Computed values

r2SCAN run on (0001) rhombohedral Ti₅HgB₈ surface (R3̄m) finished: surface energy = 1.83 J m-2
PBEsol run on (0001) hexagonal Li₂In₃Ge₃ surface (P6₃cm) finished: surface energy = 0.64 J m-2
r2SCAN run on Al2TeO6 (P-31m), (11-21) surface finished: surface energy = 1.85 J m-2
r2SCAN+rVV10 run on (001) orthorhombic ordered Sn₀.₅Ge₀.₅Se₀.₅S₀.₅ surface (Pmn2₁) finished: surface energy = 0.37 J m-2